First-principles data

## intermetallic MnFe6(001) slab (space group C2/m, no. 12), slab thickness = 11.3 Å
GGA-PBE results
remark: doubtful
mean distance to the nearest neighbour: 2.440 Å
distance between the film's outermost nuclei: 10.52 Å
shortest distance between two atoms: 2.393 Å